Calculated properties

ZrZnGaAl [Pmmm] / r²SCAN / interband part of Im ε(ω) at a photon energy of 3 eV: 22 / interband part of Im ε(ω) at a photon energy of 5 eV: 14
NbVPd4 [C2/m] / r²SCAN / shear modulus: 70.5 GPa / elastic modulus (E): 188 GPa / Poisson's ratio (μ): 0.34 / ρ_calc: 10.5 g/cc / bulk modulus: 186 GPa / universal anisotropy index A^U: 2.1